Crystal, Space group, System, Theory, Electron affinity [eV]
NbVO₅(010), "Cm, no. 8", 3.7 Å thick layer, r2SCAN+D3(BJ)-ATM, 4.52
SnPtS₄, "C2/m, no. 12", "sheet, 2 ML", PBE+D3(BJ), 5.03